Within GGA-PBE, rocksalt SnSb (uniaxially strained by -2% along [111]) (remark: doubtful: the k-mesh, or the interpolation on it, may be too coarse) is found to have a DOS near E<sub>F</sub> (about ±0.2 eV) of 0.488 states/eV per atom and an average electron speed at the Fermi level of 12.75 10⁵ m/s.

Within DFT-LDA, Mg2TiGeO6 (space group R3) (+0.5% uniaxial strain along [0001]) is found to have a mean lateral strain ε<sub>lat</sub> of -0.099 %.